We ran r2SCAN+D3(BJ) on C₄H₁₂Br₂CuN₂₀ in P4nc, No. 104 and found that its ΔH_f is -0.04 eV/atom.
We ran rev-vdW-DF2 on As₄Se₅ in P2₁/m, No. 11 and found that its ΔH_f is -0.06 eV/atom.
When SnGeSe2 in R-3m is calculated with PET-OMAD-S (machine-learned potential), the ΔH_f is -0.33 eV/atom.
When Sc₂Ti₂O₇ in Fd3̄m, No. 227 is calculated with DFT-r2SCAN, the ΔH_f is -3.53 eV/atom.
We ran GAM on LuRu₂GaC in Cmcm, No. 63 (remark: doubtful: it includes the strain energy of another functional's geometry) and found that its ΔH_f is -0.15 eV/atom.
We ran optB88-vdW on LiNbRhTl in F4̄3m, No. 216 and found that its ΔH_f is -0.16 eV/atom.
When Cd₃Zn₂STe₄ in R3m, No. 160 is calculated with PET-OMAD-S (machine-learned potential), the ΔH_f is -0.38 eV/atom.
We ran r2SCAN+D3(BJ)-ATM+SOC on Cs₃K₃H₄F₂ in C2, No. 5 and found that its ΔH_f is -1.15 eV/atom.
We ran DFT-PBEsol on BaTa3O8 in C2/m and found that its ΔH_f is -2.80 eV/atom.
We ran DFT-r2SCAN on Mn₃AuN in P4̄m2, No. 115 (remark: doubtful: two programs disagree under PBEsol) and found that its ΔH_f is -0.54 eV/atom.
We ran PET-MAD-S 1.6 (machine-learned potential) on ZnHfN₂ in I4₁/amd, No. 141 and found that its ΔH_f is -1.15 eV/atom.
When BaLi₂SiS₃Se in P1, No. 1 is calculated with DFT-r2SCAN, the ΔH_f is -1.57 eV/atom.
We ran PET-MAD-S 1.6+D3(BJ) (machine-learned potential) on Hg₂PbTe₃ in Cmc2₁, No. 36 and found that its ΔH_f is -0.20 eV/atom.
When TaCr₂Co₅ in Cmmm, No. 65 is calculated with WC (remark: doubtful: it includes the strain energy of another functional's geometry), the ΔH_f is 0.03 eV/atom.
When Ba₂Cu₂Cr₂TeS₅ in Pm, No. 6 is calculated with SCAN+rVV10 (remark: doubtful: it includes the strain energy of another functional's geometry), the ΔH_f is -1.23 eV/atom.
When Sn4TeS7 in P3m1 is calculated with r2SCAN-L (remark: doubtful: it includes the strain energy of another functional's geometry), the ΔH_f is -0.44 eV/atom.
We ran OFR2 on SnAl₂GeP₄ in Amm2, No. 38 (0% unlike-species pairs, Amm2 ordering) (remark: doubtful: it includes the strain energy of another functional's geometry) and found that its ΔH_f is -0.20 eV/atom.
When SbGa₂NAs₂ in Imm2, No. 44 is calculated with MACE-MPA-0 (machine-learned potential), the ΔH_f is 0.04 eV/atom.
We ran LAK on Ga₄As₃N in Pm3̄m, No. 221 and found that its ΔH_f is 0.39 eV/atom.
We ran DFT-HSE06 on Cd₆Zn in R3̄, No. 148 and found that its ΔH_f is 0.03 eV/atom.
We ran DFT-r2SCAN on RbAg₂AuS₂ in C2/c, No. 15 and found that its ΔH_f is -0.54 eV/atom.
We ran rev-vdW-DF2 on ScPo in P63/mmc and found that its ΔH_f is -0.70 eV/atom.
When La₂ScAlO₆ in I4/m, No. 87 is calculated with N12 (remark: doubtful: it includes the strain energy of another functional's geometry), the ΔH_f is -3.39 eV/atom.
We ran SevenNet-0 (machine-learned potential) on MnFeCo3Ni3 in C2/m and found that its ΔH_f is -0.01 eV/atom.
We ran DFT-PBEsol on Zr₄WN₅ in R3̄m, No. 166 and found that its ΔH_f is -1.58 eV/atom.
When NbRh in Pmma, No. 51 is calculated with DFT-PBEsol, the ΔH_f is -0.41 eV/atom.
When CuAg₅ in Cmmm, No. 65 is calculated with optB88-vdW (remark: doubtful: it includes the strain energy of another functional's geometry), the ΔH_f is 0.06 eV/atom.
When Fe₆GaGe₂ in P6̄2m, No. 189 is calculated with DFT-r2SCAN (remark: doubtful: it relaxed to a cell whose proportions differ from the given one's by over 8%), the ΔH_f is 0.03 eV/atom.
We ran DFT-r2SCAN on LuPdAl in Pnma and found that its ΔH_f is -0.93 eV/atom.
We ran TM on Ti₂N₂S in P3̄m1, No. 164 and found that its ΔH_f is -1.46 eV/atom.
When Ba₅MgTe₅S in Cm, No. 8 is calculated with AM05 (remark: doubtful: it includes the strain energy of another functional's geometry), the ΔH_f is -1.70 eV/atom.
We ran PET-OMat-S (machine-learned potential) on TaCrW in P4̄m2, No. 115 and found that its ΔH_f is -0.01 eV/atom.